Calculated properties

sigma-9 (221)[1-10] symmetric tilt grain boundary in bcc W containing Si, solute concentration at the boundary of 1 atom/0.90 nm²
functional: PBEsol
remark: the same calculation in r2SCAN missed its lab check
minimum segregation energy over all sites, relative to a substitutional site in bulk W (negative if bound): -1.96 eV